First-principles data

With B3LYP-D4/C-PCM, we obtain for the first transition state in the aqueous cleavage of the Si-O bond of Si(OH)3-OAl(OH)3⁻ (a cluster model of a silicate of Al) by HF (3 further explicit waters, etchant at 1 mol/L, associative path; at this point: Si-F forms) a Si–O_LG distance (LG: leaving group) of 1.610 angstrom, an abs(ν_imag) of 178 cm^-1, a silicon–fluorine separation along the forming bond of 2.170 angstrom and a bond angle between the attacking and departing groups of 87 deg.